First-principles data

Pt2GeSi (P21/m) | PBE+SOC | electronic density of states near the Fermi level (within about 0.2 eV): 0.253 states/eV per atom
Sc6InN7 (R-3m) | DFT-LDA | cell volume per atom: 11.1 Å³ per atom